Simulation summary

formula & symmetry & case & theory & adsorption energy of intact N2 (RPBE) [eV] \\
\hline
Zr3Ru4Bi & Im-3m & (110) slab & RPBE & -0.67 \\
CaTbTl2 & P4/mmm & (111) surface & RPBE & -0.28 \\
Sc2Co3Ga & R-3m & (0001) slab & RPBE & -1.13 \\
CaOs2B2 & Fddd & (111) slab & RPBE & -1.20 \\